First-principles data

When a (100) slab of AgMgGaTe3 (space group Cm, No. 8) is calculated with r2SCAN+rVV10 (remark: may be polar), the surface energy per unit area is 0.47 J/m^2.
When a (110) slab of Ni (nickel) is calculated with r²SCAN, the surface energy per unit area is 2.54 J/m^2. Measurements on Ni (Fm-3m) find a mean surface energy of 1.86 J/m².
We ran r2SCAN+rVV10 on a (001) slab of Cu2HgSnTe2Se2 (space group C2, No. 5) and found that its surface energy per unit area is 0.47 J/m^2.
We ran r²SCAN on a (110) slab of Ti2Ni2In (space group P4_2/mnm, No. 136) (spin-restricted) and found that its surface energy per unit area is 1.95 J/m^2.
We ran r2SCAN+U on a (001) slab of orthorhombic gallium ferrite (space group Pna2_1, No. 33) (remark: may be polar) and found that its surface energy per unit area is 1.90 J/m^2.
When the (111) surface of Ca2Mg2As2O (space group C2/m) is calculated with r²SCAN, the surface energy per unit area is 0.53 J/m^2.
We ran r²SCAN on a (100) slab of InSI (indium sulfide iodide) (space group I4_1/a, No. 88) and found that its surface energy per unit area is 0.02 J/m^2.
We ran r²SCAN on a (111) slab of FeZn7 (space group Fm-3m, No. 225) and found that its surface energy per unit area is 0.80 J/m^2.
When a (001) slab of Ruddlesden-Popper barium orthostannate is calculated with r²SCAN, the surface energy per unit area is 0.55 J/m^2.
We ran r²SCAN on a (311) slab of CaYCo4 (space group F-43m, No. 216) and found that its surface energy per unit area is 1.31 J/m^2.
We ran r2SCAN+rVV10 on a (101) slab of AgCd2AlSe4 (space group I-42m, No. 121) (remark: may be polar) and found that its surface energy per unit area is 0.67 J/m^2.
When a (105) slab of Zr3GeO8 (space group I-42m, No. 121) is calculated with r²SCAN, the surface energy per unit area is 1.57 J/m^2.
When a (101) slab of SrAu3Ga4 (space group P4/mmm, No. 123) is calculated with r²SCAN, the surface energy per unit area is 0.86 J/m^2.
When a (112) slab of Hf3SiO8 (space group I-42m, No. 121) is calculated with r²SCAN, the surface energy per unit area is 1.66 J/m^2.
We ran r²SCAN on the (0001) surface of Fe3Co4Si (space group R-3m) and found that its surface energy per unit area is 2.63 J/m^2.
We ran r²SCAN on a (01-18) slab of calcite-type gallium borate (space group R-3c, No. 167) and found that its surface energy per unit area is 1.15 J/m^2.
When a (21-34) slab of YBi3S6 (space group R-3, No. 148) is calculated with r2SCAN+rVV10, the surface energy per unit area is 0.46 J/m^2.
We ran r2SCAN+rVV10 on a (101) slab of BaZnBiAs (space group I4/mmm, No. 139) and found that its surface energy per unit area is 0.63 J/m^2.
When a (130) slab of CaTi2O4 (space group Cmcm, No. 63) is calculated with r²SCAN, the surface energy per unit area is 1.03 J/m^2.
When a (110) slab of MgSn (space group P4/mmm, No. 123) is calculated with r²SCAN, the surface energy per unit area is 0.50 J/m^2.
We ran r2SCAN+rVV10 on a (10-11) slab of CoAl6Ge2 (space group P-62m, No. 189) (spin-restricted) and found that its surface energy per unit area is 1.20 J/m^2.
When a (010) slab of In3AsSe2S (space group Cm, No. 8) is calculated with r2SCAN+rVV10, the surface energy per unit area is 0.55 J/m^2.
When a (001) slab of CaNi2Al (space group Pmma, No. 51) (spin-restricted) is calculated with r²SCAN, the surface energy per unit area is 0.68 J/m^2.
We ran r²SCAN on a (231) slab of TaMo4 (space group I4/m, No. 87) and found that its surface energy per unit area is 3.32 J/m^2.